ZrSeTe (P6_3mc), freestanding sheet, 1 layer by r2SCAN+D3(BJ) → electron affinity χ 4.88 eV